Calculated properties

formula, space group, case, theory, result
Ta3NbRu4, I4/mmm, -, r2SCAN, density of states within about 0.2 eV of the Fermi level 0.802 states/eV per atom
1T-tantalum disulfide, #164, +0.5% uniaxial strain along [1-100], PBEsol, density of states within about 0.2 eV of the Fermi level 0.475 states/eV per atom; mean Fermi velocity 5.516 10⁵ m/s
MgAs₂O₆, #136, -, PBEsol, density 5.219 g/cm³; mean distance to the nearest neighbour 1.867 Å; lattice constant a 4.455 Å; lattice constant c 8.661 Å; mean distance from the As site to its 6 nearest neighbours 1.863 Å
cubic BaZrO3, Pm-3m, -0.75% biaxial strain in the (001) plane, PBE, "energy relative to the unstrained cell 1.940 meV/atom; mean in-plane stress, positive in tension -2.543 GPa"